[DFT-r2SCAN] orthorhombic MgSiN2, at 2 GPa: threshold energy for strong absorption (10 per micrometer) = 6.075 eV, reflectance (589 nm) = 11.69 %, refractive index n (λ = 589 nm) = 2.039, 589 nm extinction coefficient = 0.000, refractive index n (λ = 193 nm) = 2.935, 193 nm extinction coefficient = 0.526
[DFT-r2SCAN] BaNiCl6 (space group R-3m, no. 166): threshold energy for strong absorption (10 per micrometer) = 0.988 eV, refractive index n (λ = 589 nm) = 1.702, refractive index n (λ = 193 nm) = 1.945, 193 nm extinction coefficient = 0.061
[r2SCAN+rVV10] AuNCO (space group Pm, no. 6): threshold energy for strong absorption (10 per micrometer) = 1.950 eV, reflectance (589 nm) = 26.16 %, refractive index n (λ = 589 nm) = 2.965, 589 nm extinction coefficient = 0.585, refractive index n (λ = 193 nm) = 1.728, 193 nm extinction coefficient = 1.724
[DFT-HSE06] Cs4BiAsO5 (space group Cm, no. 8): threshold energy for strong absorption (10 per micrometer) = 3.764 eV, reflectance (589 nm) = 9.128 %, refractive index n (λ = 589 nm) = 1.866, 589 nm extinction coefficient = 0.000, refractive index n (λ = 193 nm) = 1.926, 193 nm extinction coefficient = 0.546
[TASK] PO2 (space group Im-3, no. 204): threshold energy for strong absorption (10 per micrometer) = 5.063 eV, reflectance (589 nm) = 8.023 %, refractive index n (λ = 589 nm) = 1.790, 589 nm extinction coefficient = 0.000, refractive index n (λ = 193 nm) = 1.590, 193 nm extinction coefficient = 0.791
[DFT-HSE06] NaCdF3 (space group R3c, no. 161), -1% uniaxial strain along [11-20]: threshold energy for strong absorption (10 per micrometer) = 6.959 eV, reflectance (589 nm) = 2.504 %, refractive index n (λ = 589 nm) = 1.376, 589 nm extinction coefficient = 0.000, refractive index n (λ = 193 nm) = 1.573, 193 nm extinction coefficient = 0.028
[LAK] Ga7N3Sb2As2 (space group P1, no. 1): threshold energy for strong absorption (10 per micrometer) = 1.849 eV, reflectance (589 nm) = 35.80 %, refractive index n (λ = 589 nm) = 3.859, 589 nm extinction coefficient = 0.658, refractive index n (λ = 193 nm) = 1.744, 193 nm extinction coefficient = 2.409
[DFT-PBEsol] LiICl2 (space group P63/mmc, no. 194): threshold energy for strong absorption (10 per micrometer) = 3.160 eV, reflectance (589 nm) = 17.13 %, refractive index n (λ = 589 nm) = 2.409, 589 nm extinction coefficient = 0.075, refractive index n (λ = 193 nm) = 1.688, 193 nm extinction coefficient = 0.145
[revPBE0] Rb2KNb3O9 (space group P3m1, no. 156), at 3 GPa: threshold energy for strong absorption (10 per micrometer) = 5.538 eV, reflectance (589 nm) = 12.83 %, refractive index n (λ = 589 nm) = 2.116, 589 nm extinction coefficient = 0.000, refractive index n (λ = 193 nm) = 2.803, 193 nm extinction coefficient = 1.138
[PBE0] Ag2Li2TiS4 (space group I-42m, no. 121), -2% uniaxial strain along [001]: threshold energy for strong absorption (10 per micrometer) = 4.017 eV, reflectance (589 nm) = 16.30 %, refractive index n (λ = 589 nm) = 2.354, 589 nm extinction coefficient = 0.000, refractive index n (λ = 193 nm) = 1.567, 193 nm extinction coefficient = 1.357
[DFT-r2SCAN] BaBiCuTe3 (space group Cmcm, no. 63), on the lattice of BaYCuTe3: threshold energy for strong absorption (10 per micrometer) = 1.788 eV, reflectance (589 nm) = 44.86 %, refractive index n (λ = 589 nm) = 4.763, 589 nm extinction coefficient = 1.157, refractive index n (λ = 193 nm) = 1.199, 193 nm extinction coefficient = 1.933
[DFT-r2SCAN] KCO2H (space group Cmcm): threshold energy for strong absorption (10 per micrometer) = 6.015 eV, reflectance (589 nm) = 4.778 %, refractive index n (λ = 589 nm) = 1.560, 589 nm extinction coefficient = 0.000, refractive index n (λ = 193 nm) = 1.999, 193 nm extinction coefficient = 0.669
[DFT-PBEsol] Mg5HgS4Se2 (space group P3m1, no. 156): threshold energy for strong absorption (10 per micrometer) = 3.225 eV, reflectance (589 nm) = 17.86 %, refractive index n (λ = 589 nm) = 2.452, 589 nm extinction coefficient = 0.151, refractive index n (λ = 193 nm) = 2.217, 193 nm extinction coefficient = 1.700
[rev-vdW-DF2] BaLa2Nb2O9 (space group I4/mmm, no. 139): threshold energy for strong absorption (10 per micrometer) = 3.096 eV, reflectance (589 nm) = 19.43 %, refractive index n (λ = 589 nm) = 2.576, 589 nm extinction coefficient = 0.005, refractive index n (λ = 193 nm) = 2.168, 193 nm extinction coefficient = 0.917
[HSE06+D3(BJ)] cubic NO2 (space group Im-3): threshold energy for strong absorption (10 per micrometer) = 5.492 eV, reflectance (589 nm) = 8.303 %, refractive index n (λ = 589 nm) = 1.810, 589 nm extinction coefficient = 0.000, refractive index n (λ = 193 nm) = 2.004, 193 nm extinction coefficient = 0.900
[HSEsol] ordered Cd0.5Zn0.5Te (space group P-4m2, no. 115), +1% uniaxial strain along [110]: threshold energy for strong absorption (10 per micrometer) = 2.783 eV, reflectance (589 nm) = 25.38 %, refractive index n (λ = 589 nm) = 3.022, 589 nm extinction coefficient = 0.153, refractive index n (λ = 193 nm) = 1.962, 193 nm extinction coefficient = 2.369
[DFT-HSE06] MgSiO3 post-perovskite (space group Cmcm, no. 63): threshold energy for strong absorption (10 per micrometer) = 8.216 eV, reflectance (589 nm) = 6.988 %, refractive index n (λ = 589 nm) = 1.719, 589 nm extinction coefficient = 0.000, refractive index n (λ = 193 nm) = 1.861, 193 nm extinction coefficient = 0.000; vs measured: MgSiO3 (enstatite (orthorhombic)): refractive index 1.65 (at 589 nm, single value)
[DFT-PBEsol] orthorhombic CaZrO3 (space group Pnma), -0.8% uniaxial strain along [010]: threshold energy for strong absorption (10 per micrometer) = 4.400 eV, reflectance (589 nm) = 15.04 %, refractive index n (λ = 589 nm) = 2.267, 589 nm extinction coefficient = 0.000, refractive index n (λ = 193 nm) = 2.145, 193 nm extinction coefficient = 1.549; vs measured: unstrained CaZrO3 (orthorhombic perovskite, Pnma): refractive index 2.05 (at 589 nm, least principal value)
[TASK] AgYF4 (space group P4/mmm): threshold energy for strong absorption (10 per micrometer) = 8.120 eV, reflectance (589 nm) = 3.683 %, refractive index n (λ = 589 nm) = 1.475, 589 nm extinction coefficient = 0.000, refractive index n (λ = 193 nm) = 1.603, 193 nm extinction coefficient = 0.025
[r2SCAN50] WO3 (space group P6322), on the lattice of TeO3: threshold energy for strong absorption (10 per micrometer) = 6.176 eV, reflectance (589 nm) = 15.87 %, refractive index n (λ = 589 nm) = 2.324, 589 nm extinction coefficient = 0.000, refractive index n (λ = 193 nm) = 3.749, 193 nm extinction coefficient = 0.697; vs measured: unstrained WO3 (P21/c): refractive index 2.3
[HSE03] SbOCl (space group P4/nmm): threshold energy for strong absorption (10 per micrometer) = 4.354 eV, reflectance (589 nm) = 18.83 %, refractive index n (λ = 589 nm) = 2.533, 589 nm extinction coefficient = 0.000, refractive index n (λ = 193 nm) = 2.950, 193 nm extinction coefficient = 2.012
[DFT-r2SCAN] Ag3CuS2 (space group I41/a, no. 88), -0.8% biaxial strain in the (001) plane: threshold energy for strong absorption (10 per micrometer) = 2.072 eV, reflectance (589 nm) = 34.68 %, refractive index n (λ = 589 nm) = 3.786, refractive index n (λ = 193 nm) = 1.771, 193 nm extinction coefficient = 1.704
[SCAN] Li7TaO6 (space group R3): threshold energy for strong absorption (10 per micrometer) = 5.285 eV, reflectance (589 nm) = 9.542 %, refractive index n (λ = 589 nm) = 1.894, 589 nm extinction coefficient = 0.000, refractive index n (λ = 193 nm) = 1.874, 193 nm extinction coefficient = 1.178
[SCAN] TeSe2 (space group P41212, no. 92): threshold energy for strong absorption (10 per micrometer) = 1.323 eV, reflectance (589 nm) = 51.76 %, refractive index n (λ = 589 nm) = 4.979, 589 nm extinction coefficient = 2.353, refractive index n (λ = 193 nm) = 1.161, 193 nm extinction coefficient = 1.142